DFT results

[DFT (PBEsol)] trigonal ordered In₀.₅Al₀.₅Sb₀.₅As₀.₅ (P3m1): bulk modulus B0 = 54 GPa
[PET-OMat-S (machine-learned potential)] monoclinic barium tin arsenide Ba₄Sn₂As₅ (P2/m): bulk modulus B0 = 32 GPa
[PET-OMat-S (machine-learned potential)] monoclinic indium palladium bismuth antimonide InPd₄BiSb₂ (Cm), Cm ordering: bulk modulus B0 = 92 GPa
[PET-OMat-S+D3(BJ) (machine-learned potential)] rhombohedral SiI₃ (disilicon hexaiodide) (R-3): bulk modulus B0 = 8 GPa
[DFT (r2SCAN)] trigonal RbCaSbCl₆ (P312): bulk modulus B0 = 14 GPa
[DFT (PBEsol)] tetragonal barium zirconium lead oxide Ba₂ZrPbO₆ (P4/mmm): bulk modulus B0 = 142 GPa
[r2SCAN+rVV10] monteponite (cadmium(II) oxide): bulk modulus B0 = 155 GPa; vs observed: bulk modulus = 140 GPa
[SevenNet-0+D3(BJ) (machine-learned potential)] cubic lead aluminum tantalum oxide Pb₂AlTaO₆ (Fm-3m): bulk modulus B0 = 186 GPa
[SevenNet-l3i5 (machine-learned potential)] tetragonal HfGeS₄ (I4₁/a): bulk modulus B0 = 94 GPa
[SevenNet-l3i5 (machine-learned potential)] monoclinic GaAsO₄ (gallium orthoarsenate) (P2₁/c): bulk modulus B0 = 182 GPa
[DFT (r2SCAN)] HfBi (P213): bulk modulus B0 = 103 GPa
[SG4] tetragonal yttrium scandium telluride YScTe (P4/nmm): bulk modulus B0 = 75 GPa
[DFT (PBEsol)] tetragonal intermetallic CaCo₂Pb₂ (I4/mmm): bulk modulus B0 = 75 GPa
[PET-OMat-S (machine-learned potential)] tetragonal Pb₂ZnSeTe₂ (I4/mmm): bulk modulus B0 = 23 GPa
[DFT (r2SCAN)] orthorhombic intermetallic TaV₂Ni₆Hg₃ (Cmmm): bulk modulus B0 = 162 GPa
[DFT (PBEsol)] cubic intermetallic LiYNiSn (F-43m): bulk modulus B0 = 90 GPa
[PET-OMAD-S (machine-learned potential)] monoclinic In₄Bi₃PS₄ (Cm): bulk modulus B0 = 28 GPa
[DFT (PBEsol)] tetragonal ordered Cd₀.₄Hg₀.₄Zn₀.₂Te (I-4m2) (remark: doubtful: differences from other cells or methods may come from unequal k-meshes, smearings or other settings): bulk modulus B0 = 43 GPa
[EAM (force field)] orthorhombic intermetallic ZrAuAl (Imma): bulk modulus B0 = 124 GPa
[r2SCAN+D3(BJ)] trigonal tantalum tungsten tin sulfide TaWSn₂S₈ (P3m1), at the lattice parameters of TaWV₂S₈: bulk modulus B0 = 82 GPa
[DFT (r2SCAN)] cubic MnSTe (F-43m): bulk modulus B0 = 67 GPa
[PET-OMat-S (machine-learned potential)] Ni2AgIr4 (Imm2): bulk modulus B0 = 220 GPa
[SevenNet-0 (machine-learned potential)] Au3Pd (I4/mmm), on the lattice of Au3Cu: bulk modulus B0 = 187 GPa
[hybrid DFT (HSE06)] PdNiIn4 (P4/mmm): bulk modulus B0 = 89 GPa